| Crystal | Symmetry | System | Theory | Remark | D(EF) [states/eV per atom] |
|---|---|---|---|---|---|
| germanium antimonide (GeSb) | Fm-3m | +2% equibiaxial strain in (001) | RPBE+SOC | doubtful | 0.556 |